Calculated properties

r2SCAN predicts that W3B2 (Immm) has an interband contribution to ε2 at 3 eV of 18 and an interband contribution to ε2 at 5 eV of 13. r2SCAN shifted to the HSE06 gap predicts that CsLiCdO2 (C2/m, monoclinic) has a refractive index at 16° from [001] at a wavelength of 589 nm of 1.92, a refractive index at 589 nm for light polarized along b of 2.01 and a refractive index for 589 nm light polarised at an angle of 27° to the a-axis of 2.02.